Calculated properties

Er on Si's site in alpha-Si3N4 (space group P31c) (on the 6c site with 4 N neighbours at a mean 1.74 Å) was studied in G0W0@r²SCAN + r²SCAN relaxation energies (remark: a charge may not be stable; the host's gap may be too narrow; not converged with the cell's size; not checked against measurements; 4f levels left out), where its transition level above valence band (+1/0) equals 1.86 eV and its transition level above valence band (0/-1) equals 1.29 eV. Within r²SCAN+rVV10, Au on Pt's site beside a vacancy of Se in free-standing monolayer 1T-PtSe2 (remark: such values missed their lab check) is found to have a transition level above valence band (+1/0) of 0.31 eV, a transition level below conduction band (+1/0) of 1.27 eV, a transition level relative to the vacuum level (+1/0) of -5.64 eV, a transition level above valence band (0/-1) of 1.14 eV, a transition level below conduction band (0/-1) of 0.43 eV and a transition level relative to the vacuum level (0/-1) of -4.81 eV. Within DD-r²SCAN, a defect pair of a C-on-Al substitution and a C-on-Al substitution in alpha-aluminum oxide (space group R-3c) (ground-state configuration in each charge state) (remark: not checked against measurements) is found to have a transition level above valence band (+4/+3) of 1.12 eV, a pressure coefficient of the transition level's height above the valence band (+4/+3) of -18 meV/GPa and a pressure coefficient of the transition level's depth below the conduction band (+4/+3) of 68 meV/GPa. Zn on C's site in 4H-SiC (space group P63mc) (on the 2b site with 4 Si neighbours at a mean 1.88 Å) was studied in HSE (remark: a charge may not be stable; the host's gap may be too narrow), where its transition level above valence band (+4/+3) equals 0.40 eV, its transition level below conduction band (+4/+3) equals 2.74 eV, its transition level above valence band (+3/+2) equals 0.59 eV and its transition level below conduction band (+3/+2) equals 2.55 eV. Within G0W0@r²SCAN + r²SCAN relaxation energies, a Sn-on-Mg substitution in tetragonal magnesium fluoride (remark: a charge may not be stable; the host's gap may be too narrow; not converged with the cell's size; not checked against measurements) is found to have a transition level above valence band (+1/0) of 5.98 eV. Within DD-RSH-CAM, a Ce-on-Zn substitution in zinc(II) oxide (remark: less sure for a partly filled d or f shell; the host's gap may be too wide; not checked against measurements) is found to have a transition level above valence band (+2/+1) of 2.48 eV and a transition level below conduction band (+2/+1) of 1.46 eV. Within DD-r²SCAN, P on O's site in MgO (space group Fm-3m) (net spin 2 μB at charge +1 and 1 μB at charge 0) is found to have a transition level above valence band (+1/0) of 3.18 eV and a transition level below conduction band (+1/0) of 5.45 eV. Mo on an inner site of N in free-standing monolayer MoSi2N4 was studied in r²SCAN+rVV10 (remark: such values missed their lab check), where its transition level above valence band (-1/-2) equals 2.58 eV, its transition level below conduction band (-1/-2) equals -0.68 eV and its transition level relative to the vacuum level (-1/-2) equals -2.89 eV. A Co interstitial defect in baddeleyite-type hafnia (ground-state configuration in each charge state) was studied in DD-r²SCAN (remark: not checked against measurements), where its transition level above valence band (+2/+1) equals 3.46 eV, its pressure coefficient of the transition level's height above the valence band (+2/+1) equals 6 meV/GPa and its pressure coefficient of the transition level's depth below the conduction band (+2/+1) equals 2 meV/GPa. A Cu substitutional in germanium (ground-state configuration in each charge state) was studied in HSE (remark: the spin is unsure), where its transition level above valence band (-1/-2) equals 0.37 eV, its pressure coefficient of the transition level's height above the valence band (-1/-2) equals 17 meV/GPa and its pressure coefficient of the transition level's depth below the conduction band (-1/-2) equals 34 meV/GPa. In the lab, Ge (Fd-3m) shows a defect level above the valence band of 330 meV (single crystal, for Cu, acceptor, -/-- transition). Y on Zr's site in HfZrO4 (space group P21) (an ordered alloy) was studied in r²SCAN with HSE06 band edges + a polaron self-interaction correction (remark: the carriers may be the host's own; a charge may not be stable; less sure for a partly filled d or f shell; the host's gap may be too narrow; the carriers probably lie mostly on the host's atoms; this method missed its lab check), where its transition level above valence band (+1/0) equals 0.57 eV and its transition level below conduction band (+1/0) equals 5.13 eV. Within HSE, Sc on Nb's site in B-Nb2O5 (space group C2/c) (remark: less sure for a partly filled d or f shell; a charge may not be stable; the host's gap is unsure) is found to have a transition level above valence band (0/-1) of 1.17 eV, a transition level below conduction band (0/-1) of 3.00 eV, a transition level above valence band (-1/-2) of 1.19 eV and a transition level below conduction band (-1/-2) of 2.99 eV. Within HSE, a Ru interstitial defect in silicon (ground-state configuration in each charge state) is found to have a transition level above valence band (0/-1) of 1.13 eV, a pressure coefficient of the transition level's height above the valence band (0/-1) of -19 meV/GPa and a pressure coefficient of the transition level's depth below the conduction band (0/-1) of 1 meV/GPa. Experimentally, Si (Fd-3m) has a defect level below the conduction band of 0.22 eV (for Ru, acceptor, interstitial). Within HSE, N on O's site in rhombohedral LaAlO3 (space group R-3c) (in its lowest form at each charge) (remark: not checked against measurements) is found to have a transition level above valence band (+3/0) of 1.31 eV. a vacancy of Se in free-standing monolayer InSe was studied in HSE (remark: a charge is only barely stable; such values missed their lab check), where its transition level above valence band (-1/-2) equals 2.87 eV, its transition level below conduction band (-1/-2) equals -0.61 eV and its transition level relative to the vacuum level (-1/-2) equals -3.56 eV. A Sb-on-Be substitution in wurtzite beryllia was studied in DD-RSH-CAM (remark: a charge may not be stable; the host's gap may be too wide), where its transition level above valence band (-2/-3) equals 8.90 eV and its transition level below conduction band (-2/-3) equals 2.77 eV. A H interstitial defect in zinc-blende Si0.5Ge0.5 (alloy with ordered site occupancies, energetically preferred defect structure taken separately for each charge) was studied in r²SCAN (remark: not checked against measurements), where its transition level above valence band (+1/-1) equals 0.29 eV, its pressure coefficient of the transition level's height above the valence band (+1/-1) equals -29 meV/GPa and its pressure coefficient of the transition level's depth below the conduction band (+1/-1) equals 11 meV/GPa. Within r²SCAN+rVV10 with HSE06 band edges, a Re-on-B substitution in h-boron nitride (space group P6_3/mmc) (remark: spin-orbit coupling matters here, and is left out; less sure for a partly filled d or f shell; the host's gap may be too narrow) is found to have a transition level above valence band (+1/0) of 2.28 eV, a transition level below conduction band (+1/0) of 3.24 eV, a transition level above valence band (0/-1) of 3.98 eV, a transition level below conduction band (0/-1) of 1.53 eV, a transition level above valence band (-1/-2) of 5.11 eV and a transition level below conduction band (-1/-2) of 0.40 eV. A Re-on-Ti substitution in anatase (titania) was studied in DD-RSH-CAM (remark: spin-orbit coupling matters here, and is left out; less sure for a partly filled d or f shell), where its transition level above valence band (+3/+2) equals 2.63 eV, its transition level below conduction band (+3/+2) equals 2.03 eV, its transition level above valence band (+2/+1) equals 3.03 eV, its transition level below conduction band (+2/+1) equals 1.63 eV, its transition level above valence band (+1/0) equals 3.40 eV and its transition level below conduction band (+1/0) equals 1.26 eV. substitutional F on one Se site with an adjacent Se vacancy on the opposite side of free-standing monolayer 2H-WSe2 was studied in dielectric-dependent range-separated hybrid r²SCAN (remark: such values missed their lab check), where its transition level above valence band (+1/0) equals 1.02 eV, its transition level below conduction band (+1/0) equals 1.55 eV, its transition level relative to the vacuum level (+1/0) equals -4.74 eV, its transition level above valence band (0/-1) equals 1.99 eV, its transition level below conduction band (0/-1) equals 0.58 eV and its transition level relative to the vacuum level (0/-1) equals -3.77 eV. Within r²SCAN with HSE06 band edges + a polaron self-interaction correction, a Ca-on-Zr substitution in zirconium dioxide (space group Pca2_1) (remark: a charge may not be stable; the host's gap may be too narrow; the carriers probably lie mostly on the host's atoms) is found to have a transition level above valence band (0/-1) of 0.98 eV, a transition level below conduction band (0/-1) of 4.52 eV, a transition level above valence band (-1/-2) of 1.02 eV and a transition level below conduction band (-1/-2) of 4.48 eV. Within r²SCAN+rVV10 on r²SCAN geometries, Ga dissolved interstitially in low-k organosilicate glass (SiCOH) with two CH3 groups for every three Si (ensemble mean over amorphous models, lowest-energy site in each) (remark: not checked against measurements; the glass is a bond-switching model) is found to have a transition level above valence band (+1/0) of 4.35 eV. Within G0W0@r²SCAN + r²SCAN relaxation energies, a Se-on-O substitution in B-tantala (Wyckoff position 8f, coordinated by 2 Ta at 1.92 Å on average) (remark: the host's gap is unsure; not converged with the cell's size; not checked against measurements) is found to have a transition level above valence band (+2/0) of 2.77 eV. Within r²SCAN, an Au interstitial defect in α-quartz silicon dioxide (ground-state configuration in each charge state) (remark: a doubtful state; not checked against measurements) is found to have a transition level above valence band (+1/-1) of 3.81 eV, a pressure coefficient of the transition level's height above the valence band (+1/-1) of 77 meV/GPa and a pressure coefficient of the transition level's depth below the conduction band (+1/-1) of 16 meV/GPa. Within HSE, N on O's site in amorphous InGaZnO4 of low density (5.53 g/cm³) (at an O site originally bonded to Ga at 1.90 Å, In at 2.25 Å, In at 2.25 Å, In at 2.32 Å) (remark: a learned potential made the glass; not checked against measurements, and a related check on crystals missed; one site in one model) is found to have a transition level above valence band (+1/-1) of 1.76 eV. Ta on Ga's site in zinc-blende GaAs (space group F-43m) was studied in r²SCAN with HSE06 band edges (remark: spin-orbit coupling matters here, and is left out; less sure for a partly filled d or f shell), where its transition level above valence band (+1/0) equals 0.54 eV and its transition level below conduction band (+1/0) equals 0.82 eV. Within r²SCAN, a Sc vacancy in C-type scandia (ground-state configuration in each charge state) (remark: its two charges lie on unlike sites or axes; not checked against measurements) is found to have a transition level above valence band (0/-3) of 0.96 eV, a pressure coefficient of the transition level's height above the valence band (0/-3) of 13 meV/GPa and a pressure coefficient of the transition level's depth below the conduction band (0/-3) of -5 meV/GPa. Within HSE06 + a hydrogenic model with r²SCAN's band mass, a Mg-on-In substitution in indium(III) phosphide (remark: not checked against measurements) is found to have a transition level above valence band (0/-1) of 0.04 eV and a transition level below conduction band (0/-1) of 1.37 eV. Experiment gives InP (F-43m) a defect level above the valence band of 41 meV (for Mg, acceptor) and a defect level above the valence band of 41 meV (for Mg, shallow acceptor, cation site). Within dielectric-dependent range-separated hybrid r²SCAN, H adatom on a freestanding 2H-WTe2 monolayer (remark: the same atoms are lower as another defect; such values missed their lab check) is found to have a transition level above valence band (+1/0) of 1.14 eV, a transition level below conduction band (+1/0) of 0.76 eV, a transition level relative to the vacuum level (+1/0) of -4.06 eV, a transition level above valence band (0/-1) of 1.44 eV, a transition level below conduction band (0/-1) of 0.46 eV and a transition level relative to the vacuum level (0/-1) of -3.76 eV. a vacancy of Pd in free-standing monolayer PdS2 (pentagonal) was studied in r²SCAN+rVV10 (remark: such values missed their lab check), where its transition level above valence band (-1/-2) equals 2.06 eV, its transition level below conduction band (-1/-2) equals -0.62 eV and its transition level relative to the vacuum level (-1/-2) equals -3.69 eV. A Co substitutional in diamond (carbon) was studied in DD-RSH-CAM (remark: less sure for a partly filled d or f shell; this method missed its lab check), where its transition level above valence band (+1/0) equals 1.82 eV, its transition level below conduction band (+1/0) equals 3.73 eV, its transition level above valence band (0/-1) equals 3.06 eV, its transition level below conduction band (0/-1) equals 2.49 eV, its transition level above valence band (-1/-2) equals 4.28 eV and its transition level below conduction band (-1/-2) equals 1.28 eV. Within r²SCAN+rVV10, a vacancy of Se beside a vacancy of Se across the layer in free-standing monolayer 2H-MoSe2 (remark: such values missed their lab check) is found to have a transition level above valence band (0/-1) of 1.30 eV, a transition level below conduction band (0/-1) of 0.27 eV and a transition level relative to the vacuum level (0/-1) of -4.28 eV.